First-principles data

## MgBr2, sheet
TPSS results
me*: 0.42 m0

## ordered Cd0.5Hg0.5Te (P3m1)
DFT (r2SCAN) results
remark: doubtful: the gap is so narrow that the bands may be inverted
me*: 0.03 m0